First-principles data

[RhCl2(H2O)4]⁺(aq), singlet with an octahedral ligand arrangement; ωB97M-V/SMD//B3LYP-D4 with no outer waters; bond order between rhodium and chlorine from Wiberg analysis: 0.60; lowest Rh–H2O bond order (Wiberg): 0.26; maximum Rh–OH₂ Wiberg bond index: 0.35